We ran PBEsol ΔSCF on r²SCAN+rVV10 geometries on a surface Hf atom (bonded to 6 O, and to Br of the adsorbate; 1.8 Å below the adsorbate-free surface's top heavy atom; one of 3 alike) beside reacted HfBr4 (split into Br3Hf (on Hf and O) and Br (on Hf)) on hydroxylated (-111) surface of monoclinic HfO2 with 2.3 terminal and 2.3 bridging OH groups per nm² (adsorption density 0.76 nm⁻²) (remark: its lab check passed, but had no case like this; its calibration, in a metal, may not carry over; other products may be lower; less sure for a transition metal in a compound) and found that its core-level Hf 4f7/2 binding energy (from the vacuum level of the adsorbate-free surface, calibrated to one measured line) is 21.09 eV. We ran PBEsol ΔSCF on r²SCAN+rVV10 geometries on a Hf atom (in Cl3Hf; bonded to 3 Cl, and to 2 O of the surface) of the adsorbed product of the step O-H* + HfCl4 → O-HfCl3* + HCl on bixbyite (Ia-3) In2O3 with a hydroxylated (111) face carrying bridging OH at an areal density of 3.4 nm⁻² (adsorption density 0.56 nm⁻²) (remark: its lab check passed, but had no case like this; its calibration, in a metal, may not carry over; the product may have lower forms; less sure for a transition metal in a compound) and found that its core-level Hf 4f7/2 binding energy (from the vacuum level of the adsorbate-free surface, calibrated to one measured line) is 20.84 eV. We ran r²SCAN ΔSCF on r²SCAN+rVV10 geometries on a Hf atom (bonded to 4 N, and to N of the surface) of intact adsorbed Hf(NMe2)4 on a-Si3N4 with 4.3 NH2/nm² and 4.3 NH/nm² (adsorption density 0.86 nm⁻²) (remark: its lab check passed, but had no case like this; one small patch, and a learned potential made the glass; the surface is metastable, as it has a lower form; its calibration, in a metal, may not carry over; a bond of the surface opens; less sure for a transition metal in a compound) and found that its core-level Hf 4f7/2 binding energy (from the vacuum level of the adsorbate-free surface, calibrated to one measured line) is 20.08 eV. We ran r²SCAN ΔSCF on r²SCAN+rVV10 geometries on a Hf atom (in Cl3Hf; bonded to 3 Cl, and to 3 O of the surface) of the adsorbed product of the step O-H* + HfCl4 → O-HfCl3* + HCl on fully OH-functionalized Si(111), one OH per top-layer atom (adsorption density 0.87 nm⁻²) (remark: its lab check passed, but had no case like this; an idealized termination; its calibration, in a metal, may not carry over; the product may have lower forms; less sure, as electrons probably drifted into a level that the hole pulls down; less sure for a transition metal in a compound) and found that its core-level Hf 4f7/2 binding energy (from the vacuum level of the adsorbate-free surface, calibrated to one measured line) is 21.36 eV. When a Hf atom (in C11H25HfN3; bonded to 3 N and 5 C, and to O of the surface) of reacted HfCp(NMe2)3 (turned into C11H25HfN3 (with H2 from the slab, on O)) on silanol-terminated α-quartz SiO2(0001) slab (geminal SiOH: 9.7 nm⁻²) (adsorption density 0.70 nm⁻²) is calculated with r²SCAN ΔSCF on r²SCAN+rVV10 geometries (remark: its lab check passed, but had no case like this; its calibration, in a metal, may not carry over; other products may be lower; less sure for a transition metal in a compound), the core-level Hf 4f7/2 binding energy (from the vacuum level of the adsorbate-free surface, calibrated to one measured line) is 22.25 eV. When a Hf atom (in C6H18HfN3; bonded to 3 N, and to 3 N of the surface) of the adsorbed product of the step N-H* + Hf(NMe2)4 → N-Hf(NMe2)3* + HNMe2 on fully NH-covered TiN(111), with NH on the N sites that continue the bulk lattice (adsorption density 1.08 nm⁻²) is calculated with r²SCAN ΔSCF on r²SCAN+rVV10 geometries (remark: its lab check passed, but had no case like this; an idealized termination; its calibration, in a metal, may not carry over; the product may have lower forms; less sure for a transition metal in a compound), the core-level Hf 4f7/2 binding energy (from the Fermi level, calibrated to one measured line) is 15.65 eV. We ran PBEsol ΔSCF on r²SCAN+rVV10 geometries on a Hf atom (bonded to 4 O, and to 2 Cu of the surface) of intact adsorbed Hf(OMe)4 on Cu(111) (clean surface) (adsorption density 1.14 nm⁻²) (remark: its lab check passed, but had no case like this; its calibration, in a metal, may not carry over; less sure for a transition metal in a compound) and found that its core-level Hf 4f7/2 binding energy (from the Fermi level, calibrated to one measured line) is 15.55 eV.